Calculated properties

crystal; space group; case; functional; remark; result; experiment
LiSe2Yb; R-3m; with the lattice vectors of LiYbS2; DFT-PBEsol; -; elastic Debye temperature θD 313.1 K; -
4H-CSi; -; strained +3% in shear between [1-100] and [11-20]; MS2; -; hole effective mass mh* harmonically averaged over directions 0.684 m_0; unstrained CSi (4H, P63mc): hole mass 1 m_e (density-of-states)
SrHfSb2O8; P-3m1; -; MGGAC; -; average electron effective mass 0.44 m_0; -
Cr3CsK2Te6; C2/m; magnetic moments reversed on every other (100) plane; DFT (r2SCAN); -; "ρ 5.071 g/cm³; average distance from each atom to its closest neighbor 2.975 Å"; -
Sc2S2Te; Immm; +1.5% biaxial strain in the (001) plane; GLLB-SC; -; hole effective mass mh* harmonically averaged over directions 0.344 m_0; -
S8Sn3Zr; Cm; -; HSE06+D3(BJ); -; calculated Eg 1.10 eV; -
ordered K0.25Rb0.75I; Cmmm; -; r²SCAN-L; -; ΔHf -1.78 eV atom⁻¹; -
GeHg2P4Si; I-4; -; PET-OMat-S (machine-learned potential); -; "elastic modulus C44 50.12 GPa; Poisson's ratio (Voigt–Reuss–Hill average) 0.272; vL (polycrystal) 4.534 km s⁻¹; vt (polycrystal) 2.538 km s⁻¹; elastic Debye temperature θD 298.2 K"; -
CuPdRhZr; Pmmm; -; PET-OMat-S (machine-learned potential); -; V/N 15.4 Å³/atom; -
Hg3Mg5S7Se; P3m1; -1% biaxial strain in the (0001) plane; DFT (r2SCAN); -; "hole effective mass mh* harmonically averaged over directions 0.487 m_0; elastic strain energy 1.490 meV per atom; avg. in-plane stress (+ = tension) -0.961 GPa"; -
half-Heusler PtSnTi; F-43m; -; hybrid DFT (HSE06); -; ΔHf -1.00 eV atom⁻¹; -
H7NSSi2; Cc; under biaxial strain of -0.75% in the (001) plane; rVV10; doubtful: the cells may differ in a second way, such as a distortion that only some of them made, so their differences needn't come from the stated change; V/N 12.0 Å³/atom; -
AsC2Ti3; P6_3/mmc; -; OFR2; -; N(E) within ~0.4 eV of EF 0.432 states/eV per atom; -
S2Se4W3; P3m1; ε_[11-20] = +1.5%, uniaxial; r²SCAN+D3(BJ); -; V/N 20.4 Å³/atom; -
Fe6GaSn; P-6m2; -; N12; -; total magnetic moment per atom 1.56 Bohr magnetons per atom; -
CoPt5Zn4; P4/mmm; -; r²SCAN+rVV10; -; "N(E) within ~0.2 eV of EF 0.322 states/eV per atom; spin polarization near the Fermi level -28.97 %; maximum local spin moment 2.244 μ_B"; -